InAuAgBS4 (I-4) was studied in GAM, where its effective mass of electrons equals 0.15 m₀.

Within r2SCAN meta-GGA, Cd5Se4Te (R3m) is found to have an effective mass of electrons of 0.09 m₀.

Within DFT-LDA, Hf3Te2SeH3I3 (Cm) (remark: doubtful) is found to have an effective mass of electrons of 0.59 m₀.

CdBa2SeO6 (Fm-3m) was studied in r2SCAN meta-GGA, where its effective mass of electrons equals 0.20 m₀.

Within r2SCAN+D4, GaBrI2 (P-1) is found to have an effective mass of electrons of 1.25 m₀.

Within rVV10, GaTl3O4Cl4 (Fmm2) is found to have an effective mass of electrons of 0.21 m₀.

ZnTl2F4 (I4/mmm) was studied in DFT (PBEsol), where its effective mass of electrons equals 0.45 m₀.

Within r2SCAN meta-GGA, BaAsH (R3m) is found to have an effective mass of electrons of 0.42 m₀.

Within r2SCAN meta-GGA, Ga6N5As (P31m) is found to have an effective mass of electrons of 0.15 m₀.

SnCu2BeTe4 (I-4) was studied in r2SCAN meta-GGA (remark: doubtful: the gap is so narrow that the bands may be inverted), where its effective mass of electrons equals 0.19 m₀.

IrNaRb2Cl6 (Fm-3m) was studied in r2SCAN meta-GGA, where its effective mass of electrons equals 0.70 m₀.

Within r2SCAN meta-GGA, SnPbSTe (C2/m) (remark: doubtful: the gap is so narrow that the bands may be inverted) is found to have an effective mass of electrons of 0.12 m₀.

Cd3In3P3SeS2 (Cm) was studied in r2SCAN+D3(BJ)-ATM, where its effective mass of electrons equals 0.10 m₀.

InZnTlCl6 (P312) was studied in TASK (remark: doubtful), where its effective mass of electrons equals 1.51 m₀.

Cd5S2SeTe2 (R3m) was studied in r2SCAN meta-GGA, where its effective mass of electrons equals 0.10 m₀.

BiSO (I4/mmm) was studied in HSE06 hybrid DFT, where its effective mass of electrons equals 0.34 m₀.

Within HLE17, NaBeP (P-6m2) is found to have an effective mass of electrons of 0.44 m₀.

TiHfN2Br2 (P2/m) was studied in DFT-LDA, where its effective mass of electrons equals 1.30 m₀.

La2CaSe4 (Fd-3m) was studied in DFT (PBEsol), where its effective mass of electrons equals 0.57 m₀.

AlGeP (P3m1) was studied in DFT (PBEsol), where its effective mass of electrons equals 0.34 m₀.

GaInLu2N4 (Amm2) was studied in HSE12s+SOC, where its effective mass of electrons equals 0.24 m₀.

Within r2SCAN+D3(BJ), ZrPt2S5Se (P3m1) is found to have an effective mass of electrons of 0.51 m₀.

Al4GaP5 (I-4m2) was studied in DFT-LDA (remark: doubtful), where its effective mass of electrons equals 0.33 m₀.

Within HSE06 hybrid DFT, Ca2Li2Br5Cl (P1) is found to have an effective mass of electrons of 0.35 m₀.

MgP2 (Pna21) was studied in DFT (PBEsol), where its effective mass of electrons equals 0.49 m₀.

Within AM05, Ga4InAlPAs5 (Pmm2) is found to have an effective mass of electrons of 0.05 m₀.

zinc metatitanate (Cmc21) was studied in r2SCAN meta-GGA (remark: doubtful), where its effective mass of electrons equals 2.23 m₀.

Within PBEsol+D3(BJ), AlCs2H5 (P4/mmm) is found to have an effective mass of electrons of 0.46 m₀.

CoAlLi2O4 (P2/m) was studied in DFT (PBEsol) (remark: doubtful), where its effective mass of electrons equals 1.49 m₀.

Zr2CaSeO8 (Cmmm) was studied in r2SCAN meta-GGA, where its effective mass of electrons equals 0.75 m₀.

Within r2SCAN+D3(BJ)-ATM, AgScBa2O4 (P4/mmm) is found to have an effective mass of electrons of 1.57 m₀.

Within SG4, Al3Ga2As5 (R3m) is found to have an effective mass of electrons of 0.07 m₀.